DFT results

[TASK] chalcopyrite CdGeP2 (I-42d), +4.5% biaxial strain in the (001) plane: computed smallest direct gap = 1.507 eV [expt.: unstrained CdGeP2 (chalcopyrite, I-42d): band gap = 1.8 eV (298 K)]
[HSE06+D3] AsNS2F6 (C2/m), P = 2 GPa: computed smallest direct gap = 3.396 eV
[PBE0] In4GaPAs4 (Imm2): computed smallest direct gap = 1.108 eV
[TPSSh] tellurium(VI) oxide (TeO3) (R-3c): computed smallest direct gap = 2.494 eV
[r²SCANh] Sc5C3N (P6_3mc): computed smallest direct gap = 0.697 eV
[hybrid DFT (HSE06)] Mg3HgZnS5 (R3m), at the lattice parameters of Cd3HgZnS5: computed smallest direct gap = 2.057 eV
[DFT (LDA)] YTaNi2Sn2 (R3m): computed smallest direct gap = 0.812 eV
[DFT (r2SCAN)] PbSnZnSe3 (P3m1): computed smallest direct gap = 1.426 eV
[hybrid DFT (HSE06)] RbNaBi2Ti4O12 (Amm2), at the lattice parameters of KNaBi2Ti4O12: computed smallest direct gap = 4.100 eV
[evGW0@PBEsol] Ge2SnSiO8 (Pmmm), uniaxial strain ∥ [001]: -1%: computed smallest direct gap = 4.194 eV
[DD-r²SCANH] Cu4Al2InBS8 (C2), -0.5% (001) biaxial strain: computed smallest direct gap = 2.749 eV
[r²SCAN+D3(BJ)-ATM] CI4 (C2/c), at 8 GPa: computed smallest direct gap = 1.001 eV
[r²SCAN0] Cd2AlBiO6 (R3), at the lattice parameters of Cd2GaBiO6: computed smallest direct gap = 2.704 eV
[WC] V2MoO8 (Cmm2), +1% (010) biaxial strain: computed smallest direct gap = 1.200 eV
[DFT (r2SCAN)] Y2ZnSnO6 (C2/m): computed smallest direct gap = 3.333 eV
[SCAN] Mg3Zn3S4Se2 (P3m1), uniaxial strain ∥ [1-100]: +2%: computed smallest direct gap = 2.388 eV
[N12-SX] C4H4N8O2 (P2_1/c), P = 3 GPa: computed smallest direct gap = 3.341 eV
[MS2] KTlI2 (R-3m): computed smallest direct gap = 3.331 eV
[evGW0@r²SCAN] Ga5InP4Sb2 (Pmm2): computed smallest direct gap = 1.121 eV
[HSE12s] C12H12P2S2 (P-1), P = 3 GPa: computed smallest direct gap = 2.626 eV, hole mass (harmonic mean over directions) = 1.267 m_e
[rev-vdW-DF2] LaYAl2O6 (Imm2), P = 6 GPa: computed smallest direct gap = 4.079 eV
[r²SCAN+D3(BJ)] C6H2B2Cl2O4 (P-1), P = 2 GPa: computed smallest direct gap = 3.676 eV
[HSE06+D3] GaAlS3 (Cmc2_1), (010)-plane biaxial strain: -2.25%, cell clamped out of plane: computed smallest direct gap = 3.883 eV, energy relative to the unstrained cell = 13.08 meV/atom, mean in-plane stress, positive in tension = -4.812 GPa
[DD-PBE0] Mg2ZnHgSe4 (Cm), +2% [100] uniaxial strain, lateral dimensions fixed: computed smallest direct gap = 1.818 eV